optB88-vdW//rev-vdW-DF2 gives the reaction Hacac* → acac* + H* on Rh(100) (Hacac: acetylacetone (enol), acac: acetylacetonate) (remark: the same calculation in rev-vdW-DF2 missed its lab check) an activation barrier from the adsorbed reactant of 0.93 eV and an energy of the transition state relative to the gas-phase reactant of -1.18 eV.
transition-state theory on PBEsol with r2SCAN+rVV10's prefactor predicts that a single Hf adatom at a close-packed step of Ir(100) (remark: the same calculation in r2SCAN+rVV10 missed its lab check on barriers; the prefactor is assumed, and may be tenfold off) has a rate per path of descending the step by exchange (25 °C) of 2e-16 s⁻¹, a rate per path of descending the step by exchange (100 °C) of 8.6e-11 s⁻¹, a rate per path of descending the step by exchange (250 °C) of 0.00022 s⁻¹ and a rate per path of descending the step by exchange (400 °C) of 0.81 s⁻¹.
HSE06 on r2SCAN geometries predicts that an O atom (bonded to 2 In and 1 Ga at 1.89 to 2.13 Å) in amorphous In-Ga mixed oxide with a molar In-to-Ga ratio of 1:1 (defect-free, melt-quenched sample 8) (remark: such values missed their lab check; a learned potential made the glass) has a quadrupole coupling C_Q of ¹⁷O of 3.32 MHz.
r2SCAN ΔSCF on r2SCAN+rVV10 geometries predicts that a C atom (in a molecule with no bond to the surface; bonded to 2 H, N and C; one of 3 alike) of intact adsorbed NEt3 on bare Cu(111) (coverage 1.14 per nm²) (remark: not checked against measurements) has an initial-state part of the C 1s shift (relative to C bonded to 2 H, N and C in gaseous NEt3, after adding the adsorbate-free surface's work function) of 1.51 eV.
r2SCAN+rVV10 gives a gain peak (mostly the Ge-H stretch of GeH3 bonded to Si; the higher in wavenumber of 2 such) in the infrared difference spectrum (after less before, reacting groups only, field normal to the surface, 20 cm-1 line width) of the step Ge2H6(g) → GeH3* + GeH3* (at two top atoms that face each other across a trough (bare Si and bare Si)) on otherwise H-covered Si(110) (1.3 nm² cell) (remark: not checked against measurements; the product may have lower forms) an infrared intensity gained (per cell, as that of one line of the same height) of 16 km/mol.
r2SCAN ΔSCF gives Mg on Al's site next to Y on Al's site in α-Al2O3 (R-3c) (charge -1, atom: O with 2 Al at 1.79 to 1.87 Å, 1 Mg at 1.97 Å and 1 Y at 2.23 Å, 2.0 Å from the defect) (remark: such values missed their lab check) a core-level O 1s binding-energy shift (relative to the perfect crystal) of -1.29 eV, an initial-state part of the O 1s shift (relative to the perfect crystal) of -1.26 eV and a final-state (screening) part of the O 1s shift (relative to the perfect crystal) of -0.03 eV.
LDA predicts that wurtzite-structure AlN containing 16.7 at.% magnesium and 16.7 at.% silicon relative to total cations ((0001) film biaxially strained by -2%, one Al32Mg8Si8N48 SQS, P reversal in 48 f.u., lowest path found, path unconstrained) (remark: not checked against measurements) has a switching barrier of 90.8 meV per formula unit.
LC-ωPBE + transition-state theory with a kT/h prefactor gives a C dangling bond back-bonded to three Si atoms near the interface of SiO2 on the polar faces of 4H-SiC (model 3) (0.8 Å into the 4H-SiC from interface 2, the C face, (000-1), of 4H-SiC against SiO2, total charge 0, reaction: C• + H2 → C-H + H) (remark: one path at one site in one model; the same calculation in HSE06 missed its lab check) a log10 of the zero-point-corrected forward rate per second (at 125 °C) of 10.9, a log10 of the zero-point-corrected forward rate per second (at 400 °C) of 12.0, a log10 of the zero-point-corrected reverse rate per second (at 125 °C) of 8.3 and a log10 of the zero-point-corrected reverse rate per second (at 400 °C) of 10.4.